Simulation summary

With AM05, we obtain for Pb4Sn2S2TeSe3 (C2, no. 5) an average volume per atom of 28 A^3/atom.

Calculations on SrCdSSe (R3m, no. 160) with DFT (r2SCAN) (remark: doubtful) yield a directional harmonic mean hole mass ⟨1/m_h*⟩⁻¹ of 0.544 m0.